DFT results

r²SCANh run on NiPt2O6 [C2/c] finished: computed energy gap = 2.10 eV
r²SCAN+U run on macedonite (PbTiO3) finished: G-modulus = 43 GPa, Young modulus = 108 GPa [experiment: Young's modulus 81 GPa (298 K)]